- amorphous InGaZnO4 generated with a cooling rate of 3 K/ps, O atom (bonded to 1 Ga and 3 Zn; 2.51 Å from the defect) at interstitial H (charge -1; as H on metal; nearest metals Zn at 1.6 Å, Zn at 1.9 Å, In at 2.5 Å, Zn at 2.7 Å and In at 2.8 Å): HSE06 on r²SCAN geometries (remark: such values missed their lab check; a learned potential made the glass; usually not the lowest form at this charge; includes a lasting rearrangement of the glass) ¹⁷O C_Q 2.04 MHz